DFT results

| compound | case | method | result |
|---|---|---|---|
| TS1 (Si(OH)3-NHCH3 + HF, Si–N cleavage, SiCN cluster model, aq.) | 3 further explicit waters, etchant at 1 mol/L, associative path; at this point: Si-F forms | B3LYP-D4/C-PCM | length of the Si–N bond to the leaving group 1.870 Å; unsigned wavenumber of the imaginary mode 129 cm⁻¹; forming Si–F bond distance 2.411 Å; ∠(forming bond, bond to LG) 179 deg |
| fourth transition state in the aqueous cleavage of the Si-N bond of Si(NH2)3-NHSiH3 (a cluster model of silicon nitride) by two HF | 3 further explicit waters, etchant at 1 mol/L, its parts already together, associative path; at this point: H transfer | B3LYP-D4/C-PCM | length of the Si–N bond to the leaving group 1.906 Å; unsigned wavenumber of the imaginary mode 652 cm⁻¹ |
| the third intermediate in the aqueous cleavage of the Si-N bond of SiH2(NH2)-NHSiH3 (a cluster model of hydrogen-rich nitride or polysilazane) by water (helped by H3PO4) | 3 further explicit waters, etchant at 1 mol/L, associative path; at this point: adduct | B3LYP-D4/C-PCM | length of the Si–N bond to the leaving group 1.972 Å |
| the second intermediate in the aqueous cleavage of the Si-N bond of Si(CH3)(NH2)2-NHSiH3 (a cluster model of SiCN) by HF with H3O⁺ | 3 further explicit waters, etchant at 1 mol/L, its parts already together, associative path; at this point: adduct | B3LYP-D4/C-PCM | length of the Si–N bond to the leaving group 1.778 Å; Si-F bond length (entering group) 1.755 Å; entering group–reaction centre–leaving group bond angle 88 deg |
| first transition structure in the reaction where HF cleaves the Si–N bond of Si(NH2)2(OH)–NH2 (a molecular model of silicon nitride) in water | 3 further explicit waters, etchant at 1 mol/L, associative path; at this point: Si-F forms | B3LYP-D4/C-PCM | length of the Si–N bond to the leaving group 1.707 Å; unsigned wavenumber of the imaginary mode 87 cm⁻¹; forming Si–F bond distance 2.591 Å; ∠(forming bond, bond to LG) 77 deg |
| gaseous Si(NMe2)2 | - | PBE0-D3(BJ) | interatomic distance between the central silicon atom and the nitrogen atom of the ligand 1.730 Å; intrinsic atomic orbital charge on the central Si 0.58 e; Bader charge of the central Si atom 1.51 e |
| gas-phase reaction Si(CH3)3(N(CH3)2) + Si(OCH3)(OSiH3)3 → Si(CH3)3(OSi(OSiH3)3) + N(CH3)3 | second reactant: a molecular model of a methoxy group; surface modeled: silica | ωB97X-D3(BJ) | length of the first reactant's silicon–nitrogen bond undergoing reaction 1.74 Å; Mayer bond order (MBO) of the reactive Si–N bond in the first reactant 1.07; Si Hirshfeld charge (first reactant) 0.41 e; d(C–O) of the reacting bond in the second reactant 1.42 Å; Mayer bond order of the second reactant's reacting carbon–oxygen bond 0.87; Hirshfeld charge of the carbon atom in the second reactant -0.02 e |
| intermediate 2 of the Si(NH2)F2-NHSiH3 + HF reaction (Si–N cleavage, aqueous, silicon nitride cluster model) | 3 further explicit waters, etchant at 1 mol/L, associative path; at this point: adduct | B3LYP-D4/C-PCM | length of the Si–N bond to the leaving group 1.768 Å; Si-O bond length (entering group) 1.905 Å; entering group–reaction centre–leaving group bond angle 92 deg |